Computed values

Calculations on P on Ge's site next to interstitial F in zinc-blende SiGe (F-43m) (an ordered alloy, charge 0, C3v symmetry, atom: the defect's P, with 4 Si as neighbours) with DFT (r2SCAN) yield a largest eigenvalue of the on-site force-constant matrix (all other atoms held fixed) of 11.8 eV/Å², an on-site force constant along the intermediate principal axis (all other atoms fixed) of 11.8 eV/Å² and a self-force constant along the softest principal axis with the rest of the lattice frozen of 7.69 eV/Å².
Calculations on a Si–Si defect pair (Si_Al–Si_Al) in theta-aluminium oxide (C2/m) (charge -2, Cs symmetry, atom: the defect's Si with the longer distance to its nearest O, with 3 O, 1 Si and 2 Al as neighbours) with DFT (r2SCAN) yield a largest eigenvalue of the on-site force-constant matrix (all other atoms held fixed) of 29.7 eV/Å², an on-site force constant along the intermediate principal axis (all other atoms fixed) of 27.8 eV/Å² and a self-force constant along the softest principal axis with the rest of the lattice frozen of 23.0 eV/Å².